DFT results

PBE+U gives InAg₂Gd₂ in P4/mbm a lattice parameter a of 7.902 angstrom and a unit-cell parameter c of 4.010 angstrom.